Simulation summary

## ordered Sn0.5Si2Ge1.5C (Cm, monoclinic), Al substitutional on Si (Al_{Si}) (next to 2 C), substitution level 1/12
optB88-vdW results
remark: doubtful: it includes the strain energy of another functional's geometry
energy of substitution: -1.2 eV

## SnSc4C2Se (P-6m2, hexagonal), (11-20) surface, 3.4 Å thin film
PET-MAD-S 1.6 (machine-learned potential) results
surface energy γ: 1.2 J/m²

## magnesium silver indium sulfide (Mg2AgInS4) (Cm, monoclinic)
r²SCAN+D4 results
V/N: 23 Å^3/atom

## tantalum vanadium oxide (TaVO5) (Pnma, orthorhombic), As substitutional on O (As_{O}) (site 1 of 4), substitution level 1/20
PBEsol results
energy of substitution: 6.5 eV

## zinc tin oxide (Zn3Sn2O7) (Cmc21, orthorhombic), Cd substitutional on Zn (Cd_{Zn}) (site 2 of 2), substitution level 1/12
optB88-vdW results
remark: doubtful: it includes the strain energy of another functional's geometry
energy of substitution: 0.9 eV

## Ti-Cu-Al compound TiCu2Al (P4mm, tetragonal), neutral Ti vacancy (V_{Ti}) (site 3 of 3), 48-atom cell, chemical potentials of the pure elements
MACE-MPA-0 (machine-learned potential) results
formation energy E_f: 2.4 eV

## MgAg5 (Amm2)
r2SCAN results
a-axis length: 4.755 Å
b-axis lattice constant: 8.721 Å
lattice constant c: 5.039 Å
crystal density: 8.959 g cm⁻³
mean distance to the closest neighbouring atom: 2.907 Å
average distance from Mg to its 12 nearest neighbors: 2.909 Å

## lead copper oxide (PbCu2O2) (I41/amd, tetragonal)
r2SCAN results
remark: doubtful
harmonic average of the effective mass of holes over crystal directions: 1.007 m₀

## Zr4Ru5Ga (P4/mmm), neutral Zr-on-Ru antisite (site 1 of 3), 40-atom cell
r2SCAN results
average outward displacement of the defect's nearest neighbors: 0.059 Å
largest atomic shift in the host crystal: 0.061 Å

## Sr2Pd4CuSi3 (P-4m2), Sb substituting for Si (4-fold site), 1 in 12
r2SCAN results
density of states within about 0.4 eV of the Fermi energy: 0.473 states/eV per atom

## Ir-Ni compound Ir3Ni (P4/mmm, tetragonal), neutral Ir vacancy (V_{Ir}) (next to 12 Ir), 32 atoms/cell
r2SCAN results
density of states within about 0.4 eV of the Fermi energy: 1.135 states/eV per atom

## Ni2InSn2, (100) film, about 9 Å thick ({100} on the underlying tetragonal axes), with Si for the outermost Sn
r2SCAN results
density of states within about 0.2 eV of the Fermi energy: 0.501 states/eV per atom

## Y-Rh-Pd-In compound Y2Rh3PdIn2 (P3m1, trigonal), neutral native Pd interstitial (Pd_{i}), 32-atom cell, chemical potentials of the pure elements
r²SCAN-L results
remark: doubtful: it includes the strain energy of another functional's geometry
formation energy E_f: -0.6 eV

## potassium indium oxide (KInO2) (R-3m, rhombohedral), neutral native K interstitial (K_{i}), 28-atom cell, chemical potentials of the pure elements
MS0 results
remark: doubtful: it includes the strain energy of another functional's geometry
formation energy E_f: 5.2 eV

## ZrAg3NaSe3S (R3m, rhombohedral)
Hartree-Fock results
V/N: 34 Å^3/atom

## CdZnSSe (Pm), (010) surface, 18.1 Å film
vdW-DF-cx results
E_vac − E_CBM: 4.1 eV

## Ca6SiGeO2 (Fm-3m)
r2SCAN results
remark: doubtful: the gap is so narrow that the bands may be inverted
electron effective mass m*: 0.05 m₀

## CuBa2O2F (R-3m, rhombohedral), neutral O vacancy (V_{O}), 42 atoms/cell
sX-LDA results
remark: doubtful
calculated largest energy gap near the Fermi level: 2.280 eV

## aluminum nitride (AlN), Ru substitutional on Al (Ru_{Al}), substitution level 1/36
HSE06 results
remark: doubtful
calculated largest energy gap near the Fermi level: 1.416 eV
experiment: undoped AlN (hexagonal, P63mc): band gap 6.0 eV

## W-Rh-Pt-Ni compound WRhPtNi (I-4m2, tetragonal), (100) surface, 9.5 Å thin film
PBEsol results
calculated E_gap: 0.0 eV

## Ag-Zn compound AgZn4 (C2/m, monoclinic), (110) surface, 10.5 Å thin film
r2SCAN results
surface energy γ: 0.8 J/m²

## Pt-Al-In-Ga compound PtAl3InGa (I212121, orthorhombic)
r2SCAN results
E_f: -0.4 eV per atom

## Zr-Au-Al compound ZrAu2Al (P63/mmc, hexagonal), (10-10) surface, 11.5 Å thin film
PBEsol results
surface energy γ: 1.9 J/m²

## Hf6Sb2As (P-62m, hexagonal)
PET-OMat-S (machine-learned potential) results
remark: without LO-TO splitting
highest optical phonon frequency at Γ: 260 cm⁻¹

## molybdenum cobalt nickel silicide (Mo3CoNi2Si3) (Imm2, orthorhombic), (100) surface, 7.4 Å thin film
r2SCAN results
surface energy γ: 2.0 J/m²

## Pb2MgGeS4 (Pmm2)
rSCAN results
V/N: 23 Å^3/atom

## ordered AlP0.5As0.5 (Pca21, orthorhombic), S substitutional on As (S_{As}), substitution level 1/8
N12 results
net μ_spin per cell: 0.926 Bohr magnetons
largest on-site spin moment: 0.058 Bohr magnetons

## zirconium telluride (ZrTe2) (C2/m, monoclinic), (100) surface, 9.5 Å thin film
optB88-vdW results
E_vac − E_F: 4.7 eV

## neodymium thallium sulfide (NdTlS2) (R-3m, rhombohedral), (11-20) surface, 4.1 Å thin film
HSE06 results
net magnetization: 0.8 Bohr magnetons per atom

## PbZnTe2 (P3m1), sheet, 1 layer
LDA results
remark: doubtful
valence band maximum below the vacuum level: 5.8 eV

## U-Ni-In compound U2Ni2In (P4/mbm, tetragonal), (100) surface, 11.2 Å thin film
LDA results
remark: doubtful
surface energy γ: 1.9 J/m²

## Ni-In-Sn compound Ni8InSn2 (Immm, orthorhombic)
r2SCAN results
a-axis length: 3.647 Å
b-axis lattice constant: 7.335 Å
lattice constant c: 11.02 Å
crystal density: 9.254 g cm⁻³
mean distance to the closest neighbouring atom: 2.531 Å
shortest interatomic distance: 2.525 Å